{"formula": "Ba2Au3InGe4", "sg": "P-4m2", "xc": "r2SCAN", "wavelength of the reflectance dip [nm]": 750, "reflectance at the dip [%]": 47}
{"formula": "Sr2MgPd3Ge4", "sg": "P-4m2", "xc": "r2SCAN", "wavelength of the reflectance dip [nm]": 410, "reflectance at the dip [%]": 23}
{"formula": "Y3MgRhIr2In2", "sg": "Amm2", "xc": "r2SCAN", "wavelength of the reflectance dip [nm]": 610, "reflectance at the dip [%]": 50}
{"formula": "Ca2Pd3CuAs4", "sg": "P-4m2", "xc": "r2SCAN", "wavelength of the reflectance dip [nm]": 480, "reflectance at the dip [%]": 24}